Computed values

| crystal | space group | theory | result |
|---|---|---|---|
| YMgSn | I4/mmm | r2SCAN | V_zz at the Y nucleus 1.81 ×10²¹ V/m²; η of the EFG at Y 0.00; V_zz at the Mg nucleus 0.44 ×10²¹ V/m²; η of the EFG at Mg 0.35; magnitude of the Mg quadrupole coupling constant 2.10 MHz; highest ν_NQR(Mg) 0.615 MHz |
| RhPd3Pt2 | P4/mmm | r2SCAN | average QTAIM charge of Rh 0.10 e; average QTAIM charge of Pd 0.07 e; average QTAIM charge of Pt -0.15 e |
| YbMnSi2O7 | C2 | r²SCAN+U | cell volume per atom 11.4 Å3/atom |
| Cu2Au3Zn2 | C2/m | r2SCAN | N(E_F) with SOC 0.25 per eV per atom |